CoPTe in Pca21 by r²SCAN → formation energy -0.23 eV atom⁻¹
K4BeF6 in Cc by r²SCAN → formation energy -3.13 eV atom⁻¹
LiPaPt6 in P4/mmm by r²SCAN → formation energy -0.81 eV atom⁻¹
Fr4Ag6S5 in P31m by r²SCAN+rVV10 → formation energy -0.64 eV atom⁻¹
YRh2PdGa4 in R-3m by r²SCAN → formation energy -0.70 eV atom⁻¹
Ba3CaPd8 in R3m by r²SCAN → formation energy -0.64 eV atom⁻¹
Tl4AtBr3 in Cmmm by r²SCAN+rVV10 → formation energy -0.82 eV atom⁻¹
CuCdCl4 in C2/c by r²SCAN+rVV10 → formation energy -1.09 eV atom⁻¹
K2InSi4O10(OH) in P21/m by r²SCAN → formation energy -2.63 eV atom⁻¹
Li3VS4 in P-43m by r²SCAN+rVV10 → formation energy -1.23 eV atom⁻¹
Ti12Nb6Ir in R-3 by r²SCAN → formation energy -0.02 eV atom⁻¹
NiCuAu6 in I4/mmm by r²SCAN → formation energy 0.01 eV atom⁻¹
ZrTiN2 in I41/amd by r²SCAN → formation energy -1.87 eV atom⁻¹
Pr2Ni2Sn in Immm by r²SCAN → formation energy -0.49 eV atom⁻¹
C22H32F12N8P2Pd in P-1 by r²SCAN+rVV10 → formation energy -0.61 eV atom⁻¹
CsRb2Ca2F7 in I4/mmm by r²SCAN → formation energy -3.58 eV atom⁻¹
LaCo2SbAs in P4/nmm by r²SCAN → formation energy -0.64 eV atom⁻¹
LaY3Te6 in P21/m by r²SCAN+rVV10 → formation energy -1.73 eV atom⁻¹
KCeBe2H8 in R-3m by r²SCAN → formation energy -0.40 eV atom⁻¹
Rb3VTe2S2 in Fmm2 by r²SCAN+rVV10 → formation energy -1.13 eV atom⁻¹
Li4Ca3Sn2N6 in C2/m by r²SCAN → formation energy -0.59 eV atom⁻¹
CuNiSnO4 in Imma by r²SCAN+U → formation energy -1.33 eV atom⁻¹
NaCu2PdCl6 in R-3 by r²SCAN → formation energy -0.92 eV atom⁻¹
BaCa2Ge3O9 in P-1 by r²SCAN → formation energy -2.54 eV atom⁻¹
KNi(CO3)2 in R-3 by r²SCAN+U → formation energy -1.53 eV atom⁻¹
Sc2Co2Ga3 in C2/m by r²SCAN → formation energy -0.47 eV atom⁻¹
Dy3FeGaSe7 in P63 by r²SCAN → formation energy -1.55 eV atom⁻¹
Ba3Fe2NpO9 in P-3m1 by r²SCAN+U → formation energy -2.76 eV atom⁻¹
CeAgP4O12 in P21/c by r²SCAN+U → formation energy -2.55 eV atom⁻¹
Ga-1212 (Sr2PrCu2GaO7) by r²SCAN+U → formation energy -2.38 eV atom⁻¹
LaMgAg2 in Amm2 by r²SCAN → formation energy -0.15 eV atom⁻¹
Fe2Ni6Pt in C2/m by r²SCAN → formation energy -0.12 eV atom⁻¹